[HSE06] zinc-blende GaAs [F-43m], Mg on Ga's site next to interstitial H, net spin 1 μB at charge -1 and 0 μB at charge -2, in a metastable form at charge -1 (remark: one charge is never the lowest (negative U); the pair isn't bound at some charges; depends on the cell's size): mass-weighted displacement ΔQ between the charge states (-1/-2) = 2.45 amu^½ Å, largest displacement of an atom between the charge states (-1/-2) = 0.14 Å